wolfram (W) [Pm-3n], Y solute / RPBE on r2SCAN geometries (remark: the same calculation in r2SCAN missed its lab check on differences between solutes) / equilibrium vacancy-mechanism diffusion activation energy Q, measured from its lowest-energy site 5.57 eV
α-cristobalite SiO2(101) surface with 4.9 single silanol groups/nm², reaction O-SiCl3* + OH → O-SiCl2(OH)* + Cl (ligand's substitution by a radical; following O-H* + SiCl4 → O-SiCl3* + HCl; the grafted Si is bonded to one O of the surface), 1.63 nm² supercell / HSE06-D3(BJ)//r2SCAN+rVV10 with a ωB97M-V cluster correction (remark: not checked against measurements) / reactant E_ad (negative for exothermic adsorption) -0.08 eV / ΔE_rxn (separated reactants → separated products) -0.95 eV / E(adsorbed products before desorption) − E(separated reactants) -1.24 eV / desorption energy E_des of the gaseous product 0.30 eV
reaction TiCpCl2* → TiCl2* + (Cp)* on Si/Ti-terminated C54-TiSi2(131) (axes a < b < c) / r2SCAN+rVV10//rev-vdW-DF2 (remark: this method puts whole depositions too far uphill) / Δ_rE for separately adsorbed species -0.16 eV
a regular Si-N bond near the interface of Si3N4 on the polar faces of Al0.25Ga0.75N, 1.1 Å into the amorphous Si3N4 from interface 2, the N face, (000-1), of Al0.25Ga0.75N against Si3N4, total charge 0, reaction: Si-N + H2 → Si-H + H-N / HSE06 + transition-state theory with a kT/h prefactor (remark: one path at one site in one model; the bonds that change differ from those named; not checked against measurements) / base-10 logarithm of the zero-point-corrected forward rate in s⁻¹ at 125 °C -17.1 / base-10 logarithm of the zero-point-corrected forward rate in s⁻¹ at 400 °C -4.6 / common logarithm of the zero-point-corrected back-reaction rate in s⁻¹ at 125 °C -15.1 / common logarithm of the zero-point-corrected back-reaction rate in s⁻¹ at 400 °C -3.4
amorphous 2:3:1 indium-gallium-zinc oxide, 12 O atoms (those within 4 Å of the defect) at an O vacancy holding one H (charge +1; as H on metal; the missing O was bonded to 1 In and 2 Ga; nearest metals Ga at 1.8 Å, In at 2.2 Å, Ga at 2.5 Å, Ga at 3.4 Å and Ga at 3.8 Å) / r²SCAN (remark: not checked against measurements; a learned potential made the glass; without the cell's charged background, about 0.2 eV higher per unit of positive charge) / average defect-induced change in the initial-state O 1s binding energy of the same atoms -0.09 eV
reaction AlCpI2* → AlCpI* + I* on Al/Cu-terminated θ-CuAl2(101) / harmonic transition-state theory on optB88-vdW//rev-vdW-DF2 (remark: the same calculation in rev-vdW-DF2 missed its lab check on barriers) / decadic logarithm of the forward rate coefficient in s⁻¹ at 200 °C 12.5 / decadic logarithm of the forward rate coefficient in s⁻¹ at 300 °C 12.5 / decadic logarithm of the forward rate coefficient in s⁻¹ at 400 °C 12.5 / log₁₀ of the surface reaction probability per collision from the gas phase at 300 °C 0.0
amorphous In-Ga-Zn oxide (In:Ga:Zn = 3:1:1), O atom (bonded to 2 In and 1 Ga; 3.55 Å from the defect) at an O vacancy (charge +2; the missing O was bonded to 2 In and 1 Ga; nearest metals Ga at 2.1 Å, In at 2.2 Å, In at 2.3 Å, In at 3.2 Å and Zn at 3.3 Å) / r²SCAN (remark: not checked against measurements; a learned potential made the glass; includes a lasting rearrangement of the glass; without the cell's charged background, about 0.2 eV higher per unit of positive charge; with the core hole its sign may differ) / initial-state chemical shift of the O 1s binding energy from its mean in the defect-free film -0.39 eV / initial-state ΔBE(O 1s) vs. the same atom without the defect -0.45 eV
4H-carborundum [P6_3mc], pair made of a Mg dopant on a Si site and a P dopant on a C site (MgSi–PC), 4H, q = +1, approximately C_3v / PBEsol at r2SCAN's lattice (remark: the ground state's spin is unsure) / Mg–C separation averaged over 3 neighbours of the defect's magnesium atom (96-site supercell, single-k-point sampling) 2.068 Å